First-principles data

Q: What does PBEsol give for PtTe [P63/mmc]?
A: The mass density is 12.52 g/cc, the decomposition energy (negative if stable) is 131 meV atom⁻¹ and the D(E$_F$) is 0.58 per eV per atom.

Task: estimate the G₀W₀@r2SCAN result for tetragonal TlYTe$_4$ [I4/mcm] (start: r²SCAN, carriers: electrons).
Answer: m$_e$* (G0W0, lightest direction) 0.29 mₑ, electron effective mass m* from one-shot GW along the axis of largest mass 1.37 mₑ, assured m*$_{DOS}$,e (G₀W₀) 1.60 mₑ, electron complexity factor (G0W0) 8.1 and assured electron complexity factor (G0W0) 8.1

Q: What does r2SCAN give for orthorhombic LN [Pca2$_1$]?
A: The magnetic moment is 0.0 μ_B/atom.

Task: estimate the Boltzmann equation in r2SCAN result for Pb3BiNiNb3O13 [Pc] (temperature: 300) (remark: without scattering by spins).
Answer: average lattice thermal conductivity at room temperature from the Boltzmann transport equation with r2SCAN 0.98 W m⁻¹ K⁻¹, smallest eigenvalue of the κ$_L$ tensor at room temperature (r2SCAN-BTE) 0.84 W m⁻¹ K⁻¹ and anisotropy factor κ$_{lat}$(max)/κ$_{lat}$(min) at room temperature from the BTE with the r2SCAN meta-GGA 1.27

Q: What does r2SCAN give for tetragonal ZrTa$_2$O$_7$ [I$\bar{4}$m2]?
A: The formation energy from the elements is -3.3 eV atom⁻¹.

Q: What does DD-r2SCANH give for trigonal AlSi$_2$C$_2$N [P3m1]?
A: The smallest vertical gap relative to the band gap E$_g$, both from DD-r2SCANH is 1.31 eV.

Task: estimate the ensemble Monte Carlo (on r2SCAN's valleys corrected by HSE06) result for BiScO4 [P2/c] (bands: hse06, direction: fastest, kelvin: 300, field: 300, length: 50).
Answer: Monte Carlo electron mobility along the field 170 cm²/Vs

Task: estimate the r2SCAN+rVV10 result for K3BaHf2W2O12 [P-4m2].
Answer: Drude plasma frequency for E ∥ a 2.69 eV, ω$_p$,b 2.69 eV, c-axis plasma energy ħω_p 2.72 eV and maximum plasma frequency over all directions 2.72 eV